Simulation summary

Formula & Method & Remark & Reaction energy at infinite separation of the adsorbed species [eV] \\
\hline
SiO* → O* + Si* step on silicon-terminated Mo3Si(110) & optB88-vdW//rev-vdW-DF2 & not checked against measurements & 0.15 \\